DFT results

[rev-vdW-DF2] Pb2HgS2Cl2 in C2/m: electron effective mass = 0.52 mₑ